Task: estimate the r2SCAN shifted to the HSE06 gap result for Sr2LuSbO6 (space group R-3).
Answer: refractive index at 589 nm (across c) 1.92 and refractive index at 589 nm (along c) 1.90

Q: What does r²SCAN give for β-RbNdMo$_{2}$O$_{8}$?
A: The quadrupole coupling size (Mo) is 4.37 MHz and the highest NQR line (Mo) is 1.29 MHz.